DFT results

formula, case, functional, remark, isotropic ¹⁷O hyperfine constant A_iso [MHz], ¹⁷O anisotropic HFCC A_aniso (A∥ = A_iso + 2A_aniso) [MHz]
monoclinic zirconium dioxide, "pair made of Ge substituting for Zr and an O vacancy (Ge_{Zr}–V_{O}), charge -1, spin 1/2, on the O site with 3 Zr at a mean 2.09 Å, about C1 symmetry, nucleus: O with 3 Zr at 2.06 to 2.16 Å, 2.76 Å from the atom with the most spin", r²SCAN on HSE06 geometries, in a test radical the isotropic part was over 25% off the all-electron value, -12.6, -1.52